ReAsF [P-6m2], at a pressure of 0.5 GPa; PBE+D3(BJ); average DOS within approximately ±0.2 eV of the Fermi level: 0.690 states/eV per atom
Li3Cu3PAs [P3m1]; MACE-MPA-0 (machine-learned potential); mean atomic volume: 14.1 A^3/atom
InSc2N3 [P-3m1], (0001) plane strained biaxially by +1%; r2SCAN+D3(BJ); lowest q = 0 optical phonon frequency ν_opt (minus sign if imaginary): 124.2 cm⁻¹; orientationally averaged electronic relative permittivity ε_r,∞: 8.393
RbGaH4 [I-4m2], +4.5% shear strain between [001] and [110]; DFT (PBEsol); CBM effective mass: 0.38 m₀
NaCuH2S2 [Pccm], +1% biaxial strain in the (010) plane; HSE03; calculated E_gap: 2.84 eV
alpha-quartz SiO2 [P3221], -0.8% biaxial strain in the (0001) plane; PET-OMat-S+D3(BJ) (machine-learned potential); strain energy: 0.468 meV per atom; ⟨σ_∥⟩ (tension positive): -0.752 GPa
RbO3Br [R3m], using the CsO3Br cell parameters; hybrid DFT (HSE06); calculated E_gap: 5.46 eV
ordered Cd0.25Hg0.75I2 [P-42m]; PET-OMat-S+D3(BJ) (machine-learned potential); elastic stiffness coefficient c44: 7.58 GPa
Zn2PdTi [P4/mmm], using the TiNiZn2 cell parameters; DFT (PBEsol); calculated E_gap: 0.00 eV
CdB2ZrO6 [R-3], +1% biaxial strain in the (0001) plane; HSE06@PBE; calculated lowest direct band-gap energy E_dir: 5.924 eV
MgSiPAs [R3m], (0001) plane strained biaxially by +3%; DFT (PBEsol); lattice constant a: 4.011 Å; lattice parameter c: 19.92 Å; theoretical density: 2.841 g/cc; average nearest-neighbor distance: 2.371 Å; shortest P–X distance (X in the first shell): 2.465 Å; longest P bond length in the first coordination shell: 2.585 Å
BaCaZr2O6 [P4/mmm]; DFT (PBEsol); theoretical density: 5.340 g/cc; average nearest-neighbor distance: 2.227 Å; lattice constant a: 4.139 Å; lattice parameter c: 8.274 Å; ⟨d_NN⟩ (Zr site, 6-fold coordination): 2.069 Å
Zn4S2SeTe [P3m1]; GW (G₀W₀@PBE); calculated E_gap: 0.97 eV
ordered Ge0.75Si0.25O2 [P2], -2.25% biaxial strain in (100), no Poisson relaxation; HSE06@PBE; calculated E_gap: 5.23 eV
ordered Hf0.5Zr0.5C [R-3m], (0001) plane strained biaxially by +2%; DFT (PBE) (remark: without LO-TO splitting); highest phonon wavenumber at q = 0 (without LO–TO splitting): 655 cm⁻¹
Ti3Hf2Zr3Si8 [Pmm2], on the lattice of Ti3Hf2Nb3Si8; DFT (r2SCAN); average DOS within approximately ±0.4 eV of the Fermi level: 0.476 states/eV per atom